Computed values

Within ωB97M-V/SMD//B3LYP-D4, the transition state in the aqueous oxidation of the Si-B bond of SiH2(OH)-BH3⁻ (a cluster model of boron-doped silicon) by H2O2 with HF (3 further explicit waters, etchant at 1 mol/L, its parts already together, one-step oxidation; at this point: Si-O forms, B-O forms, Si-B breaks, O-O breaks and H transfer) (remark: probably too high, as this functional overestimates saddles with a long O-O bond) is found to have a Wiberg bond index of the Si–B bond to the leaving group of 0.80, an IAO partial charge of the central Si of 1.00 e, an IAO partial charge of the leaving boron atom of -0.61 e and a bond order (Wiberg) of the nascent Si–O bond of 0.28. F atom transfer from adsorbed PF3 to the Al-terminated Ni2Al3(10-11) surface, leaving PF2* was studied in RPBE//rev-vdW-DF2 (remark: an adsorbate has partly split; no saddle, as the path falls straight to the products; further bonds break past the saddle; the top lies below the separated reactants or products), where its energy barrier of the proposed pathway from the adsorbed reactant equals -0.06 eV. Within PBEsol on r²SCAN geometries, aluminum diffusion by exchange with a vacancy in orthorhombic dinickel silicide (Ni2Si) in No. 62 (Ni-site species + V_Ni pair, cell setting b < a < c, chemical-potential range cut off by elemental precipitation or spontaneous vacancies, stability against other compounds not imposed) (remark: the same calculation in r2SCAN missed its lab check; diffusion in real samples may be far faster) is found to have a Q with thermal equilibrium vacancies (Ni-rich limit) of 2.43 eV and a Q with thermal equilibrium vacancies (Si-rich limit) of 1.50 eV. Within r²SCAN on HSE06 geometries, interstitial Mn in diamond-cubic Ge in Fd-3m (at the measured lattice, charge +1, spin 2, about C3v symmetry, nucleus: Ge with 4 Ge at 2.45 to 2.51 Å and 1 Mn at 2.86 Å, 2.86 Å from the atom with the most spin, mean of 3 alike) (remark: the isotropic part lacks core polarization) is found to have a ⁷³Ge Fermi contact hyperfine interaction of -3.17 MHz and an anisotropic ⁷³Ge hyperfine coupling constant b (A∥ = a + 2b) of -0.69 MHz. Within r²SCAN with half a core hole, an O atom (neighbours Ga at 1.81 Å (which has 4 O), Ga at 1.89 Å (6 O), Zn at 2.05 Å (5 O)) in a-In–Ga–Zn–O with cation ratio In:Ga:Zn = 1:4:1 (quenched structure 8, no defects, broadening of 1 eV, energy axis shifted so the ZnO peak matches experiment) (remark: not checked against measurements; a learned potential made the glass) is found to have an O K-edge XANES peak height (absolute cross section, peak 1 of 3) of 1.22 Mb, a maximum cross-section σ_max of O K-edge absorption peak 2 of 3 of 0.84 Mb and an O K-edge XANES intensity at the top of peak 3 of 3 (as a cross section) of 0.64 Mb. The etch step *RuF3 + *F → RuF4(g) (the Ru is an adatom, and takes F from the terrace) on RuAl(110) at a terrace F density of 4.0 per nm² (cell area 1.00 nm²) was studied in r²SCAN+rVV10 (remark: not checked against measurements; r2SCAN+rVV10's magnetism here may be an artefact), where its ΔE_r for forming the adsorbed products, before they desorb equals 1.04 eV. an Al vacancy near the interface of Si3N4 on the polar faces of Al0.25Ga0.75N (5.8 Å into the Al0.25Ga0.75N from interface 1, the metal face, (0001), of Al0.25Ga0.75N against Si3N4, at a site bonded to 4 N) was studied in HSE06 (remark: one site in one model; this method missed its lab check), where its trap energy E_T − E_V for the 0/-1 transition, with respect to the Al0.25Ga0.75N valence band equals 1.57 eV, its trap depth below the Al0.25Ga0.75N conduction band edge, 0/-1 transition equals 2.15 eV, its (0/-1) charge transition level above the a-Si3N4 VBM equals 0.74 eV, its E_CBM(a-Si3N4) − ε(0/-1) equals 3.70 eV, its trap energy E_T − E_V for the -1/-2 transition, with respect to the Al0.25Ga0.75N valence band equals 1.65 eV and its trap depth below the Al0.25Ga0.75N conduction band edge, -1/-2 transition equals 2.07 eV. Within r²SCAN+rVV10, one Ar atom in silicon-rich a-SiN:H ([H] = 13 at.%, cell composition Si52N56H16) (at one cell's bottleneck, in a ring of 6 Si and 4 N atoms, centred 1.06 Å from the nearest atom of the undisturbed glass, closest contact Ar to H 2.13 Å) (remark: the glass is a bond-switching model) is found to have a hop length of 3.1 Å, a max net atomic shift over the hop (glass atoms only) of 0.9 Å, an energy barrier for that single jump from its higher-energy side at coarser settings of 0.60 eV and an E_m of that single hop from its lower-energy site (coarser settings) of 2.22 eV. The band of the O-H stretch of hydrogen-bonded OH bonded to two Hf (the lower in wavenumber of 2 such; one mode per cell) at the reacting site after the step O-H* + Si2Cl6 → O-Si(SiCl3)Cl2* + HCl (SiCl3 = trichlorosilyl) on hydroxylated monoclinic HfO2(-111) with terminal and bridging OH densities of 2.3 and 2.3 nm⁻² respectively (simulation cell of 1.3 nm²) was studied in r²SCAN+rVV10 (remark: not checked against measurements; the product may have lower forms), where its surface-normal component of the infrared intensity per cell equals 15 km/mol. Within HSE06, a complex of sodium at the calcium position and a missing fluorine atom in fluorite calcium fluoride (lowest-energy structure taken separately for each charge) (remark: not checked against measurements) is found to have a ΔE_f (q = 0) at a hydrostatic volume change ΔV/V_0 = -1.5% of -3 meV, a ΔE_f (q = 0) at a hydrostatic volume change ΔV/V_0 = +1.5% of -4 meV, a change in defect formation energy at -2% biaxial strain in the (001) plane, most favorable orientation, charge state 0 of -35 meV, a change in defect formation energy at +2% biaxial strain in the (001) plane, most favorable orientation, charge state 0 of -35 meV, a change in defect formation energy at -1% strain under uniaxial stress along [110] for charge state 0, most favorable orientation of -4 meV and a change in defect formation energy at +1% strain under uniaxial stress along [110] for charge state 0, most favorable orientation of -4 meV. Within HSE06, magnesium at the boron position in cubic boron nitride (BN) in No. 216 (charge +1, spin 1, about C3v symmetry, nucleus: B with 4 N at 1.51 to 1.58 Å, 1.51 Å from the atom with the most spin, mean of 3 alike) (remark: probably depends on the cell's size; in a test radical the isotropic part was over 25% off the all-electron value) is found to have an a_iso(¹¹B) of -6.93 MHz and a ¹¹B anisotropic hyperfine constant b (A∥ = a + 2b) of 0.52 MHz. Within r2SCAN, Ru at the Σ3 (112)[1-10] symmetric tilt grain boundary in bcc W (most stable site, one solute atom per 0.74 nm²) is found to have a shortest Ru–W interatomic distance involving the solute of 2.69 Å, a Bader charge of the Ru solute of -0.76 e and a Voronoi polyhedral volume of the Ru solute atom of 16.0 Å^3. Within r²SCAN+rVV10, wurtzite GaN co-doped with Be (12.5% of cation sites) and Ti (12.5% of cation sites) (σ = 0, Ga36Be6Ti6N48 SQS (one configuration), homogeneous P reversal, wurtzite → h-BN-like → inverted wurtzite) is found to have a mean anion displacement between the two polarization states, relative to the cations of 1.229 Å and a path-averaged effective charge of an anion of -2.98 e. Within ωB97X-D3(BJ), the activated complex in the gas-phase protolytic reaction MoI4 + CH3CH(CH3)OH → Mo(CH3CH(CH3)O)I3 + HI (along the triplet reaction path) is found to have a Mo-I distance (breaking bond) of 2.91 Å, a Mo-I Mayer bond order (breaking bond) of 0.55, a H-O distance (breaking bond) of 1.47 Å, a H-O Mayer bond order (breaking bond) of 0.16, a d(Mo–O) of the forming bond of 1.91 Å and a Mayer bond order of the forming Mo-O bond of 0.80. Within harmonic transition-state theory on optB88-vdW//rev-vdW-DF2, the reaction CH3CH2OH* + Cl* → CH3CH2O* + HCl* on Ru(0001) precovered with 5.9 Cl per nm² (1.02 nm² cell) (remark: the same calculation in rev-vdW-DF2 missed its lab check on clean surfaces' barriers) is found to have a log10(k_f/s⁻¹) at 200 °C, per site at unit coverages of -5.8, a log10(k_f/s⁻¹) at 300 °C, per site at unit coverages of -2.7, a log10(k_f/s⁻¹) at 400 °C, per site at unit coverages of -0.5 and a base-10 logarithm of the per-site reverse rate constant in s⁻¹ at 300 °C and unit coverages of 5.7. Within r²SCAN molecular dynamics, one impact of a neutral 25 eV F atom on MoS2 in the monolayer limit (incidence along the surface normal, lateral distance 1.44 Å to one S at the top and 1.89 Å to another S at the top, slab temperature 0 K) (remark: one trajectory, not a mean) is found to have an end-of-run kinetic energy of the non-escaping atoms at t = 290 fs of 6.26 eV, a potential-energy increase ΔE_p in the final frame, at 290 fs of 3.90 eV and a cumulative energy removed by heat-bath damping at the end of the run (t = 290 fs) of 0.43 eV. Within PBEsol on rescaled r²SCAN geometries, a freestanding 1.14 nm thick membrane with (110) surface orientation, made of cubic copper (Cu) in No. 225 (9 atomic layers thick, top surface covered by an ordered nitrogen overlayer at 5.5 atoms nm⁻², T = 300 K, current ∥ [1-10]) (remark: not checked against measurements) is found to have a Sharvin conductance per width G_Sh/W at a Fermi-level offset of -0.2 eV of 8.07 G₀/nm, a Sharvin conductance per width G_Sh/W at a Fermi-level offset of -0.1 eV of 8.94 G₀/nm, a Sharvin conductance per width G_Sh/W at a Fermi-level offset of +0.1 eV of 8.68 G₀/nm and a Sharvin conductance per width G_Sh/W at a Fermi-level offset of +0.2 eV of 8.01 G₀/nm. Within PBEsol, rock-salt BaO with 2 Ca for Ba in 16 formula units (one quasi-random cell, stress-free, space group Fmm2, pseudocubic axes a ≤ b ≤ c, single domain at 0 K and fixed strain) (remark: the same calculation in r2SCAN+rVV10 missed its lab check; a very soft mode makes the permittivity uncertain along one axis; functionals disagree on whether it's polar; the cell is polar, so this may be a frozen ferroelectric's response) is found to have a smallest principal value of the zero-frequency dielectric tensor of 39.6, a middle eigenvalue of the static dielectric tensor of 313 and an ε_static (largest eigenvalue) of 343. Within r2SCAN, gallium diffusion by exchange with a vacancy in hexagonal vanadium nitride (VN) in No. 187 (substituting for N, as a complex with a vacant N site) (remark: not checked against measurements; a structure wasn't relaxed in its final electronic state) is found to have a vacancy–solute binding energy, positive for attraction of 0.56 eV. Within r2SCAN, zinc at the yttrium position in cubic yttria (Y site type: 6 × O at mean 2.28 Å, spin polarization 2 μB at q = +1 and 1 μB at q = 0) (remark: the same atoms are lower as another defect) is found to have a ΔQ in the one-dimensional configuration coordinate diagram (+1/0) of 2.00 amu^½ Å and a largest atomic displacement between the +1 and 0 charge states of 0.11 Å. Within r²SCAN molecular dynamics, the recoil ejection of TiH from the surface of initially bare TiN(100), then modified (added H: 1.4 per nm²) (kick along the outward normal to the group TiH as a whole, which has 5 Ti-N bonds to the surface and whose Ti lies 1.75 Å below the highest atom, 0.71 nm² cell at 0 K, one trajectory after a recoil of 8.95 eV) is found to have a perpendicular kinetic energy E_⊥ of TiH at 119.8 fs of 0.51 eV and a perpendicular kinetic energy E_⊥ of TiH at 157.3 fs of 0.35 eV. A surface O atom (bonded to 2 H and Ti; donating 2 H bonds to O; 0.3 Å above the adsorbate-free surface's top heavy atom) beside reacted HF (split into F (on Ti) and H (on O)) on hydroxylated anatase TiO2(001), with 4.7 terminal OH per nm² (coverage 0.78 per nm²) was studied in r²SCAN on r²SCAN+rVV10 geometries (remark: the real surface's full reconstruction is left out; other products may be lower), where its Bader effective charge of oxygen in the ground state equals -1.34 e and its net Bader charge of the core-ionized oxygen atom, core-hole charge included equals -1.05 e. Ag on Al's site in alpha-AlF3 in R-3c was studied in r2SCAN (remark: this charge state isn't settled), where its nearest-neighbor Ag-F distance (charge state +2) equals 1.93 Å, its displacement of Ag from the lattice site in charge state +2 equals 0.01 Å, its nearest-neighbor Ag-F distance (charge state -1) equals 2.04 Å, its displacement of Ag from the lattice site in charge state -1 equals 0.01 Å, its nearest-neighbor Ag-F distance (charge state -2) equals 2.25 Å and its displacement of Ag from the lattice site in charge state -2 equals 0.02 Å. Within r²SCAN on HSE06 geometries, Co on Zr's site in monoclinic ZrO2 in P21/c (charge -1, spin 2, about C1 symmetry, nucleus: O with 1 Co at 2.01 Å and 2 Zr at 2.03 to 2.04 Å, 2.01 Å from the atom with the most spin) is found to have a ¹⁷O C_Q of -1.81 MHz and an atomic spin population (Voronoi partitioning) of 0.149 electrons.